Simulation summary

Q: What does RPBE//rev-vdW-DF2 give for BHF adsorbed on Mo(321) (remark: the same calculation in rev-vdW-DF2 missed its lab check)?
A: The formation energy E_f with respect to gaseous BH3, HF and H2 is -2.57 eV.